1. bixbyite In2O3 (space group Ia-3), Sn on In's site next to a vacancy of In, on the In site with 6 O neighbours at a mean 2.18 Å and the In site with 6 O neighbours at a mean 2.19 Å, net spin 1 μB at charge +1 and 0 μB at charge 0: HISS (remark: one charge is never the lowest (negative U); such values missed their lab check) Franck-Condon photoionization energy for electron release from charge 0 2.76 eV